Calculated properties

Compound; Symmetry; Case; Functional; Remark; Result; experiment
ScSiSe3; R-3; -; DFT-r2SCAN; -; "shear modulus 15 GPa; Young's modulus of elasticity 38 GPa"; -
Sc6WO12; R-3; (01-15) surface; DFT-r2SCAN; -; γ_surf 1.3 J/m2; -
Tl4Si2Te5Se; C2; -; r2SCAN+rVV10; -; bulk modulus B_0 15 GPa; -
Li2SrO (lithium strontium oxide); No. 129; -; DFT-r2SCAN; -; mean atomic volume 19 Å^3/atom; -
InHf2O4N; Cmcm; -; DFT-r2SCAN; -; enthalpy of formation -2.8 eV/atom; -
La6AgIn3Te2Se12; No. 143; -; r2SCANh; -; mean atomic volume 29 Å^3/atom; -
TaAu2; I4/mmm; (103) surface; r2SCAN+rVV10; perhaps lowered by a distortion; γ_surf 1.6 J/m2; -
chalcopyrite AgInTe2; -; temperature: 300; Boltzmann equation in r2SCAN+rVV10; -; "isotropically averaged lattice contribution to the thermal conductivity at 300 K (vdW-corrected r2SCAN) 1.59 W/mK; minimum over directions of the lattice thermal conductivity κ_l at 300 K from r2SCAN Boltzmann transport 1.54 W/mK; ratio of κ_L in the most conductive direction to that in the least conductive at 300 K (Boltzmann transport, r²SCAN) 1.09; average phonon linewidth-to-frequency ratio at 300 K from the Boltzmann transport equation with r2SCAN 5.00 %; coherence fraction κ_C/(κ_P + κ_C) at 300 K from r2SCAN BTE calculations 6.00 %"; thermal conductivity = 0.015 W/(cm K) (chalcopyrite)